First-principles data

| compound | symmetry | system | method | result | measured |
|---|---|---|---|---|---|
| Ga2In2Se3Te | R3m, no. 160 | - | r²SCAN+D3(BJ) | cell volume per atom 28.4 A^3/atom | - |
| Ge3Sn | R3m, no. 160 | +1% biaxial strain in the (0001) plane | DFT-r2SCAN | cell volume per atom 26.3 A^3/atom | - |
| chalcopyrite-type P2SiZn | - | - | TASK | computed band-gap energy 2.00 eV | band gap = 2.14 eV (124 K, pseudodirect or indirect, weak, E perpendicular to c, possibly defect-related, absorption) |
| Sn4S2TeSe | Pm | - | SCAN+rVV10 | cell volume per atom 27.5 A^3/atom | - |